Compound, Case, Theory, Remark, Result
otherwise hydrogen-covered silicon (110) face, "band of the bend of GeH bonded to Ge and two Si (2 modes per cell) at the reacting site after the step PH3(g) → PH2* + H* (at two bonded surface atoms (bare Ge and bare Ge)), slab model with a cell area of 1.3 nm²", GGA-PBEsol, "not checked against measurements; the product may have lower forms; rough, from few k-points", "infrared intensity (per cell, summed over both in-plane directions) 470 km/mol"
a-SiO2 surface at a coverage of 4.1 OH/nm², "band of the Si-O stretch of OH bonded to Si (mixed with the bend of OH bonded to Si; motion of the slab's own bonds; the higher in wavenumber of 2 such; 2 modes per cell) at the reacting site after the step O-H* + Si(nPr)(OMe)3 → O-Si(OMe)3* + C3H8, slab model with a cell area of 1.5 nm²", GGA-PBEsol, "not checked against measurements; one small patch, and a learned potential made the glass; the product may have lower forms", "infrared intensity (per cell, field normal to the surface) 90 km/mol"
"Ru(0001) + 1/4 ML O (hcp hollows, 2×2)", "band of the umbrella of CH3 bonded to Pt (the higher in wavenumber of 2 such; one mode per cell) at the reacting site after the step Pt(MeCp)Me3 → C9H15Pt* + H* (Pt(MeCp)Me3 dissociates at a C-H bond of the ring's methyl), slab model with a cell area of 1.0 nm²", rev-vdW-DF2, not checked against measurements; the product may have lower forms, "infrared intensity (per cell, field normal to the surface) 31 km/mol"
a-InGaZnO4 surface at a coverage of 6.9 OH/nm², "band of the O-H stretch of hydrogen-bonded OH bonded to two Zn (one mode per cell) at the reacting site before the step O-H* + O-AlCl2* → (O)2AlCl* + HCl (earlier: AlCl3 monomer binds at O-H and loses Cl as HCl), slab model with a cell area of 1.2 nm²", rev-vdW-DF2, "not checked against measurements; one small patch, and a learned potential made the glass; other bonds also changed, which the equation doesn't show", "infrared intensity (per cell, field normal to the surface) 21 km/mol"
(0001) face of beta-Si3N4 carrying 6.0 NH2 sites and 6.0 NH sites per nm², "band of the antisymmetric N-H stretch of NH2 bonded to Hf (the lower in wavenumber of 2 such; one mode per cell) at the reacting site before the step N-HfCl(NH2)2* + NH3 → N-Hf(NH2)3* + HCl (earlier: HfCl4 binds at N-H and loses Cl as HCl, then NH3 replaces the grafted group's Cl with NH2, releasing HCl (twice)), slab model with a cell area of 1.5 nm²", GGA-PBEsol, not checked against measurements, "infrared intensity (per cell, field normal to the surface) 0.0 km/mol"
bare molybdenum (110) substrate, "band of the Si-H stretch of SiH bonded to three Mo (one mode per cell) at the reacting site before the step Cl* + SiH3* → SiH3Cl (earlier: SiH3Cl dissociates at its bond to Cl), slab model with a cell area of 1.1 nm²", r²SCAN+rVV10, not checked against measurements, "infrared intensity (per cell, field normal to the surface) 32 km/mol"